Simulation summary

- RuRh, (10-11) film, about 9 Å thick ({20-21} on the underlying hexagonal axes): HSE06 WF 4.64 eV
- Ca₃Ag₂ (100) [P4/mbm], t_film = 12.0 Å: HSE06 WF 2.93 eV